Formula & Space group & System & Functional & Remark & Result \\
\hline
α-quartz SiO₂ & P3₂21 & Liᵢ, M_tot = 0 μ_B at q = +1, M_tot = 1 μ_B at q = 0 & r2SCAN meta-GGA & one charge is never the lowest (negative U); from an extrapolated curve; such barriers missed their lab check, and real ones can be far lower & electron capture barrier Eb (classical, CCD, initial charge state q = +1) 0.67 eV; electron capture barrier from Marcus theory (initial charge state +1) 0.67 eV; non-radiative hole-capture barrier by Marcus theory, starting from charge state 0 1.09 eV \\
an adlayer of CH3 on Rh(211) & - & 1.07 nm² cell & rev-vdW-DF2 & at best metastable in rev-vdW-DF2 & work function at a coverage of 11.2 per nm² 4.51 eV; average net Bader charge on each adsorbate at 11.2 nm^-2 -0.17 e \\
monoclinic (P21/c) HfO2 with La on 6.25% of the cation sites, Y on 6.25% of the cation sites and compensating vacancies on 3.12% of the O sites & - & stress-free, one quasi-random Hf28La2Y2O62 cell & HSE06 hybrid DFT & not checked against measurements & computed energy gap (counting any defect levels) 5.1 eV \\
anti-aligned HfS₂-on-GaS bilayer in the AbbA BaC registry & - & site order bottom to top, uppercase = anion, coherently strained layers & HSE06 on r²SCAN+rVV10 geometries & not checked against measurements & computed energy gap 1.7 eV \\
H atom occupying a grain-boundary interstice in hcp Ru, asymmetric 70° boundary, (10 -6 -4 1)/(8 -6 -2 -9) & - & MLFF-screened site, rank 102 out of 112 counting from the most stable, areal solute concentration 0.99 atoms/nm² & r2SCAN meta-GGA & - & min. H-Ru interatomic distance, d_min 1.76 Å; H solute Bader net charge -0.27 e; V_Voronoi(H solute) 8.2 Å³ \\
bare RuAl(110) surface & - & Cl atom (in Cl2Sn; bonded to Sn, and to Ru of the surface) of reacted SnCl4 (split into Cl2Sn (on Ru) and 2 × Cl (on Al and Ru)), adsorption density 1.00 nm⁻² & r²SCAN ΔSCF on r²SCAN+rVV10 geometries & its lab check passed, but had no case like this; other products may be lower & binding energy Eb of the chlorine 2p3/2 level with respect to the Fermi energy after calibration to one experimental line 198.31 eV \\
CH₂C(ads) → CH₂(ads) + C(ads) on Si-terminated NiSi₂(111) & - & - & optB88-vdW//rev-vdW-DF2 & the same calculation in rev-vdW-DF2 missed its lab check; the surface itself rearranges; a much lower path may exist & activation barrier relative to the adsorbed reactant 2.49 eV \\
the aqueous cleavage of the Si-O bond of Si(OSiH3)(CH3)2-OSiH3 (a cluster model of a low-k organosilicate) by acid hydrolysis with H3O⁺ & - & 3 further explicit waters, etchant at 1 mol/L, associative path & ωB97M-V/C-PCM//B3LYP-D4 & this method missed its lab check; in ωB97M-V/SMD it lies below a neighboring minimum, so is no barrier from that side; probably too high, as the hydronium must stay beside the bond & ΔG(isolated reactants → transition state 2) for cleavage of the Si–O bond at 25 °C 81.7 kJ mol⁻¹ \\